formula & space group & case & method & remark & result \\
\hline
layer of Si adatoms on the (211) surface of Ir & - & lateral cell area: 1.09 nm² & RPBE//rev-vdW-DF2 & at best metastable in rev-vdW-DF2 & E$_{f}$ per adsorbate at 16.4 nm⁻² (average, referenced to SiH$_{4}$(g) and H$_{2}$(g)) -0.72 eV \\
isolated system of one neutral osmium atom and one neutral bismuth atom & - & lowest state found, E(AB) − E(A) − E(B) & scalar-relativistic LDA & not checked against measurements; lacks spin-orbit coupling, which matters here & interaction energy ΔE$_{int}$ at 1.2 Å 152.7 eV; interaction energy ΔE$_{int}$ at 1.3 Å 98.76 eV; interaction energy ΔE$_{int}$ at 1.4 Å 63.33 eV; interaction energy ΔE$_{int}$ at 1.5 Å 39.88 eV; interaction energy ΔE$_{int}$ at 1.6 Å 24.57 eV; interaction energy ΔE$_{int}$ at 1.8 Å 6.639 eV \\
amorphous In-Ga-Zn-O (In:Ga:Zn = 2:1:3) & - & In atom (neighbours O at 2.09, 2.13, 2.15, 2.15 and 2.23 Å; nearest metal Zn at 3.01 Å; 4.16 Å from the defect) at an O vacancy (charge +1; the missing O was bonded to 2 In, 1 Ga and 1 Zn; nearest metals In at 2.4 Å, In at 2.4 Å, Zn at 2.5 Å, Ga at 2.7 Å and Ga at 3.2 Å) & HSE06 on r2SCAN geometries & a learned potential made the glass; it may ionize in a larger cell; this form is never the stable one in HSE06 & s-orbital spin population in the atom's PAW sphere 0.002 electrons; on-site p spin magnetisation within the PAW radius 0.001 electrons; d-orbital spin population in the atom's PAW sphere 0.000 electrons \\
gas-phase reaction InMe2I → InMeI + Me & - & - & a collision-limit estimate on r2SCAN-D4//PBE0-D3(BJ) & not checked against measurements & upper-limit estimate of log10(k$_{∞}$ / s⁻¹) at T = 200 °C -7.1; upper-limit estimate of log10(k$_{∞}$ / s⁻¹) at T = 300 °C -2.6; upper-limit estimate of log10(k$_{∞}$ / s⁻¹) at T = 400 °C 0.5 \\
V_O containing one H in amorphous In_10Ga_1Zn_1O_x & - & site-averaged & r2SCAN & a learned potential made the glass; not checked against measurements; leaves out levels buried in the valence band, so may be too shallow; some of its traps are shallow in r2SCAN, and may ionise in a larger cell & occupied defect-state KS energy minus CBM energy, charge -1 -0.01 eV \\
amorphous Si$_{3}$N$_{4}$ with surface densities of 4.3 NH$_{2}$ and 4.3 NH per nm² & - & butanoic acid adsorbed, slab cell with a surface area of 1.16 nm² & ωB97M-V//r2SCAN+rVV10 & not checked against measurements; one patch of a glass that a learned potential made; the slab has a lower form & molecular adsorption energy, E(surface + molecule) − E(surface) − E(molecule) -1.08 eV \\
C$_{2}$H$_{6}$* on Hf/N-terminated HfN(100) & - & - & rev-vdW-DF2 & this method missed its lab check on binding energies; the program warned about an electronic state & harmonic ΔG$_{ads}$ at 200 °C, 10 Pa 0.72 eV; harmonic ΔG$_{ads}$ at 300 °C, 10 Pa 0.92 eV; harmonic ΔG$_{ads}$ at 400 °C, 10 Pa 1.11 eV \\
an antiparallel bilayer of PtSe2 on HfS2 sliding from AbC AcB to AbC BaC stacking & - & sites lettered from the bottom, anions in capitals, strained to a common lattice & rev-vdW-DF2 & not checked against measurements & lattice parameter a 3.663 Å; Δ(V$_{vac}$,top − V$_{vac}$,bottom) -98.2 mV; 2D switchable OOP polarization (half the absolute change in dipole moment per area) 0.435 pC/m \\
C$_{2}$H$_{6}$ on the Si/Ti-terminated C54 TiSi$_{2}$(131) surface (a < b < c setting) & - & - & detailed balance with unit sticking on optB88-vdW//rev-vdW-DF2 & the same calculation in rev-vdW-DF2 missed its lab check on binding energies & lg(k$_{des}$/s⁻¹) at T = 200 °C 8.9; lg(k$_{des}$/s⁻¹) at T = 300 °C 9.9; lg(k$_{des}$/s⁻¹) at T = 400 °C 10.5 \\
gaseous dimethyl sulfide (Me2S) & - & S atom (bonded to 2 C), free molecule & r2SCAN ΔSCF on r2SCAN+rVV10 geometries & - & vacuum-referenced S 2p3/2 core-level binding energy calibrated against one experimental peak 168.92 eV; sulfur 2p3/2 core-electron binding energy shift (ΔCEBE) from S bonded to 2 H in gaseous H$_{2}$S -1.28 eV; initial-state term of ΔE$_{B}$(S 2p3/2) relative to S attached to 2 H in H$_{2}$S gas -0.56 eV; screening contribution to the S 2p3/2 binding energy shift with respect to S bound to 2 H atoms in gaseous H$_{2}$S -0.72 eV \\
bare Mo(110) & - & C atom (in C2H6Ga; bonded to 3 H and Ga, and to Mo of the surface) of the adsorbed product of the step GaMe3 → GaMe2* + Me*, coverage 0.89 per nm² & PBEsol ΔSCF on r2SCAN+rVV10 geometries & its lab check passed, but had no case like this; the product may have lower forms & C 1s core-level binding energy relative to E$_{F}$ (calibrated against one experimental peak) 283.53 eV \\
Ru (hcp) bicrystal with a (10$\bar{1}$2) symmetric tilt boundary, rotation axis [1$\bar{2}$10] & - & - & PBEsol & not checked against measurements & W$_{sep}$ (work of separation) 6.12 J m-2 \\
one Au adatom on free-standing monolayer 1H-MoS$_{2}$ with a pore made by emptying the three S columns around one ring & - & activated state for permeation through the membrane & r2SCAN+rVV10 & - & absolute out-of-plane displacement from the sheet mid-plane 0.84 Å; Bader charge of Au -0.70 e; Hirshfeld atomic spin moment, Au 0.02 μ_B; net spin moment 1 μ_B; shortest Au–Mo interatomic distance 2.54 Å; energy cost of deforming the sheet 2.44 eV \\
InGaZnO4 & P2/m & Li on Zn's site next to N on O's site, Ga and Zn ordered in rows, charge -1, spin 1/2, on the O site with 2 Ga and 2 Zn at a mean 2.03 Å, about Cs symmetry, nucleus: N with 2 Ga at 1.90 Å and 1 Zn at 1.96 Å, part of the defect and with the most spin & PBEsol on HSE06 geometries & - & isotropic hyperfine parameter A$_{iso}$ of ¹⁴N 25.9 MHz; dipolar hyperfine coupling T of ¹⁴N (A∥ = A$_{iso}$ + 2T) 36.9 MHz; C$_{Q}$(¹⁴N) 3.67 MHz; integrated spin magnetization in the atom's Voronoi volume 0.797 electrons \\
Lu4Rh7Ge6 & Im-3m & r2SCAN structure & HSE06 & - & v$_{F}$ (Fermi-surface average) 4.45 ×10⁵ m/s \\
S at the Σ27(115)[1$\bar{1}$0] STGB in fcc Cu & - & solute replacing Cu at 2.0 Å from the GB plane, coverage of 1 atom per 1.00 nm² & r2SCAN & this method missed its lab check & dopant or impurity segregation energy, bulk Cu substitutional site as zero (negative if trapped) -0.34 eV \\